{"compound": "amorphous InGaZnO4", "system": "O atom (bonded to 3 In and 1 Ga at 1.89 to 2.50 Å), defect-free, quenched sample 7", "method": "LAK on r2SCAN geometries", "remark": "such values missed their lab check; a learned potential made the glass", "¹⁷O QCC (C_Q) [MHz]": -3.92}
{"compound": "indium zinc oxide (amorphous, 1 In per 2 Zn)", "system": "O atom (bonded to 3 In and 1 Zn; to 2 In and 2 Zn without the defect; 2.35 Å from the defect) at an O vacancy (charge +2; the missing O was bonded to 4 In; nearest metals In at 2.4 Å, In at 2.4 Å, In at 2.5 Å, In at 2.7 Å and Zn at 3.0 Å)", "method": "HSE06 on r2SCAN geometries", "remark": "such values missed their lab check; a learned potential made the glass; the structure isn't a minimum in HSE06; the sign means little, as η is near 1", "¹⁷O QCC (C_Q) [MHz]": -3.62}
{"compound": "amorphous indium gallium zinc oxide with an atomic ratio of In:Ga:Zn = 1:1:4", "system": "O atom (bonded to 1 In and 3 Zn at 1.96 to 2.10 Å), melt-quench model no. 3, without defects", "method": "HSE06 on r2SCAN geometries", "remark": "such values missed their lab check; a learned potential made the glass", "¹⁷O QCC (C_Q) [MHz]": -3.46}
{"compound": "amorphous indium gallium zinc oxide with an atomic ratio of In:Ga:Zn = 2:1:2", "system": "O atom (bonded to 3 Zn at 1.93 to 1.97 Å), melt-quench model no. 4, without defects", "method": "r2SCAN with semicore states", "remark": "such values missed their lab check; a learned potential made the glass", "¹⁷O QCC (C_Q) [MHz]": 3.78}
{"compound": "amorphous indium gallium zinc oxide with an atomic ratio of In:Ga:Zn = 1:1:2", "system": "O atom (bonded to 3 In and 1 Ga; 3.81 Å from the defect) at interstitial H (charge -1; as H on metal; nearest metals Zn at 1.7 Å, In at 1.9 Å, Zn at 2.7 Å, Ga at 2.9 Å and Zn at 3.4 Å)", "method": "HSE06 on r2SCAN geometries", "remark": "such values missed their lab check; a learned potential made the glass; usually not the lowest form at this charge; includes a lasting rearrangement of the glass; the sign means little, as η is near 1", "¹⁷O QCC (C_Q) [MHz]": 1.61}
{"compound": "amorphous indium gallium zinc oxide with an atomic ratio of In:Ga:Zn = 1:3:2", "system": "O atom (bonded to 2 Ga and 1 Zn; 3.51 Å from the defect) at interstitial H (charge -1; as a hydroxyl; nearest metals Ga at 2.3 Å, Zn at 2.5 Å, Ga at 2.8 Å, Zn at 2.8 Å and Ga at 2.9 Å)", "method": "r2SCAN", "remark": "such values missed their lab check; a learned potential made the glass; metals trap two of the electrons, and in HSE06 such forms are almost never as stable as charge +1", "¹⁷O QCC (C_Q) [MHz]": 5.60, "ηQ": 0.27}
{"compound": "amorphous indium gallium zinc oxide with an atomic ratio of In:Ga:Zn = 5:1:6", "system": "O atom (bonded to 1 In, 1 Ga and 1 Zn; to 2 In, 1 Ga and 1 Zn without the defect; 2.68 Å from the defect) at an O vacancy (charge +2; the missing O was bonded to 2 In and 1 Ga; nearest metals In at 2.2 Å, Ga at 2.5 Å, Zn at 3.2 Å, Zn at 3.3 Å and In at 3.3 Å)", "method": "HSE06 on r2SCAN geometries", "remark": "such values missed their lab check; a learned potential made the glass; includes a lasting rearrangement of the glass", "¹⁷O QCC (C_Q) [MHz]": 4.80}
{"compound": "amorphous indium gallium zinc oxide with an atomic ratio of In:Ga:Zn = 3:1:2", "system": "O atom (neighbours Ga at 1.87 Å (which has 4 O), Zn at 1.98 Å (4 O), Zn at 1.99 Å (4 O), In at 2.54 Å (4 O); 3.35 Å from the defect) at an O vacancy (charge 0; the missing O was bonded to 2 In and 1 Ga; nearest metals Ga at 1.5 Å, In at 1.8 Å, In at 2.5 Å, Ga at 3.4 Å and Zn at 3.5 Å)", "method": "LAK on r2SCAN geometries", "remark": "such values missed their lab check; a learned potential made the glass; the sign means little, as η is near 1", "¹⁷O QCC (C_Q) [MHz]": -2.44, "ηQ": 0.97}